Calculated properties

An isolated Si impurity in IrPdB in Fdd2 was studied in DFT (r2SCAN) (remark: it replaces B; with a chemical potential of -0.81 eV for the replaced atom), where its solution energy relative to the elemental solute equals -1.16 eV.
Within r2SCAN with HSE06 band edges, a substitutional Cl impurity at the O site in monoclinic perovskite BiScO3 (site 8f at 0.16 0.46 0.37) is found to have a (+/0) thermodynamic transition level above the valence band edge of 3.36 eV and a donor ionization energy (+/0) of 0.53 eV.
Within r2SCAN+rVV10, GaSiS3 in P-31m is found to have an energy of exfoliation of 16.3 meV/Å², an energy per atom required to isolate a layer from the bulk of 51 meV/atom, an exfoliation energy from a more stable stacking of 18.3 meV/Å² and an ionization potential (IP) of the isolated layer of 6.41 eV.
Within r2SCAN with HSE06 band edges, the As self-interstitial in ordered AlAs0.5P0.5 in P-4m2 (remark: further charges may be stable) is found to have a number of unpaired electrons per defect of charge +3 of 0.00, a number of unpaired electrons per defect of charge +1 of 0.00, a number of unpaired electrons per defect of charge 0 of 1 and a number of unpaired electrons per defect of charge -1 of 0.00.
Within r2SCAN with HSE06 band edges, a missing Li atom in LiBa2ReN4 in P2_1/m (remark: further charges may be stable) is found to have a number of unpaired electrons per defect of charge 0 of 1 and a number of unpaired electrons per defect of charge -1 of 0.00.
AuCrTe4(100) surface in P2/m (Te termination above Te and AuCr) was studied in r2SCAN+rVV10, where its surface energy equals 0.43 J/m².
A H interstitial in BeAs2 in C2/c (in the growth that favours it most) was studied in r2SCAN with HSE06 band edges (remark: further charges may be stable), where its formation energy in the +1 charge state with the Fermi level at the valence band maximum equals 1.63 eV, its formation energy in the 0 charge state with the Fermi level at the valence band maximum equals 2.33 eV and its formation energy in the -1 charge state with the Fermi level at the valence band maximum equals 2.96 eV.
Within DFT (r2SCAN), BaPb(010) surface in Cmcm (Ba termination above Pb) is found to have a vertical relaxation of surface barium (negative towards the centre of the slab) of -0.08 Å.
orthorhombic Mn2B(010) surface (Mn termination above Mn2B2) was studied in DFT (r2SCAN), where its electron work function equals 3.86 eV.
Interstitial Sr in rock-salt SrTe in Fm-3m (in the growth that favours it most) was studied in r2SCAN+rVV10 with HSE06 band edges (remark: further charges may be stable), where its formation energy in the +2 charge state with the Fermi level at the valence band maximum equals -0.67 eV, its formation energy in the +1 charge state with the Fermi level at the valence band maximum equals 1.60 eV and its formation energy in the 0 charge state with the Fermi level at the valence band maximum equals 4.00 eV.
Within DFT (r2SCAN), beta-TiFeH(001) surface in Pmma (half a plane of H termination above Ti) is found to have an electron work function of 4.24 eV.
Within r2SCAN with HSE06 band edges, C on O's site in ZnO in F-43m is found to have an emission linewidth at 300 K for hole capture by the 0 charge state of 0.41 eV.
Within r2SCAN+rVV10, the (010) surface of Sr4Te3S in P2/c (ending in Sr2TeS over 2 Sr) is found to have a vertical relaxation of surface tellurium (negative towards the centre of the slab) of 0.27 Å, a vertical relaxation of surface sulfur (negative towards the centre of the slab) of -0.31 Å and a vertical relaxation of surface strontium (negative towards the centre of the slab) of -0.20 Å.
O vacancy in BaLa2ZnO5 in I4/mcm (site 4c at 0 0 0) was studied in DD-RSH-CAM (remark: further charges may be stable), where its (2+/0) thermodynamic transition level above the valence band edge equals 3.87 eV and its (2+/0) thermodynamic transition level below the conduction band edge equals 1.92 eV.
A missing Y atom in YAl3N4 in Cm was studied in hybrid DFT (HSE06), where its E_ZPL (hole capture, initial charge -1) equals 2.24 eV, its dFC (hole capture, initial charge state -1) equals 1.13 eV, its mean phonon energy ħω for hole capture at q = -1 equals 82 meV, its HR factor S, lower limit (h⁺ capture, charge state -1) equals 13.8, its classical hole capture barrier (q = -1) equals 0.27 eV and its peak photon energy emitted if hole capture by the -1 charge state is radiative equals 1.11 eV.
The (110) surface of rock-salt MgS in Fm-3m (ending in half a plane of MgS over MgS, from the bulk band edges) was studied in hybrid DFT (HSE06), where its CBM depth below vacuum equals 2.22 eV.
CaLa2Se4(001) surface in I-42d (half a plane of La termination above 2 Se) was studied in r2SCAN+rVV10, where its vertical relaxation of surface lanthanum (negative towards the centre of the slab) equals -0.29 Å.
Cs2ReO3Cl3(100) surface in Pnma (Cs termination above O) was studied in r2SCAN+rVV10, where its vertical relaxation of surface cesium (negative towards the centre of the slab) equals -0.13 Å.
Within DFT (r2SCAN), the (011) surface of Y2IrO6 in P21/c (ending in O over Y, O and O, from the bulk band edges) is found to have a CBM depth below vacuum of 4.63 eV.
Within DFT (r2SCAN), AgZn2GaO4(101) surface in I-42m (half a plane of Ag termination above O) is found to have a vertical relaxation of surface silver (negative towards the centre of the slab) of -0.34 Å.
Pt6B(010) surface in C2/c (4 Pt termination above 2 Pt) was studied in DFT (r2SCAN), where its electron work function equals 5.27 eV.
The Nb-Cl pair (Nb_W–Cl_S) in 2H-WS2 was studied in hybrid DFT (HSE06) (remark: shallow levels aren't counted), where its q (only stable state) equals 0 e.
A Se-on-Te antisite in ordered GeTe0.5Se0.5 in R3m (in the growth that favours it most) was studied in r2SCAN+rVV10 with HSE06 band edges, where its midgap formation energy equals 0.07 eV.
Within hybrid DFT (HSE06), ordered Cd0.125Zn0.875Se(110) surface in F-43m (CdZn3Se4 termination above Se, from the bulk band edges) is found to have an ionization energy of 6.24 eV.
Within DFT (r2SCAN), LaPdAl2(100) surface in Cmcm (LaPdAl2 termination above LaPdAl2) is found to have a mean tensile surface stress (τ11 + τ22)/2 of 1.6 N/m.
The Pd self-interstitial in CaPdP2O7 in Imma (in the growth that favours it most) was studied in r2SCAN with HSE06 band edges (remark: further charges may be stable), where its formation energy in the +1 charge state with the Fermi level at the valence band maximum equals 1.95 eV and its formation energy in the 0 charge state with the Fermi level at the valence band maximum equals 2.97 eV.
F on S's site in CdZn4Te4S in Imm2 (in the growth that favours it most) was studied in r2SCAN+rVV10 with HSE06 band edges, where its midgap formation energy equals 1.29 eV.
Within r2SCAN with HSE06 band edges, N on O's site in AgAuIn2O4 in P-6m2 (site 2h at 1/3 2/3 0.34, in equilibrium with the phases into which the crystal would decompose) (remark: further charges may be stable) is found to have a formation energy in the -1 charge state with the Fermi level at the valence band maximum of 5.00 eV.
Within DFT (r2SCAN), LaCr2Al20(100) surface in Fd-3m (4 Al termination above Al) is found to have an electron work function of 4.34 eV.
Within hybrid DFT (HSE06), the Hf-Al pair (Hf_In–Al_Zn) in InGaZnO4 in P2/m (an ordered alloy) is found to have an Eb (positive means attraction) for (Al_Zn-Hf_In)^•• from Al_Zn^• + Hf_In^• of -0.19 eV.
Within DFT (r2SCAN), Na5WO4N(110) surface in Cmc2_1 (half a plane of Na termination above N, O, half a plane of Na and NaWO, from the bulk band edges) is found to have a CBM depth below vacuum of 0.47 eV.
Ba2NiF6 in I4/mmm was studied in r2SCAN+U, where its E_f equals -3.58 eV per atom.